[r2SCAN with HSE06 band edges] huntite-type HoAl3(BO3)4, Ho-site vacancy: 0–0 transition energy for electron capture starting from charge state -2 = 4.74 eV, Franck–Condon shift for electron capture at charge -2 = 1.31 eV, average vibrational quantum for electron capture by a centre of charge -2 = 109 meV, Huang–Rhys factor S (lower bound, electron capture, q = -2) = 12.0, classical NMP barrier (e⁻ capture, initial charge state -2) = 2.26 eV, photoluminescence peak energy for radiative recombination of a conduction-band electron with the defect in charge state -2 = 3.44 eV